Computed values

* sulfur at a Σ = 17 (410)[001] symmetrical tilt boundary in an fcc copper bicrystal, A = 0.79 nm² per solute: r2SCAN (remark: not checked against measurements) surface segregation energy from a substitutional site in bulk Cu, solute left at its as-cleaved site (negative if bound) -2.71 eV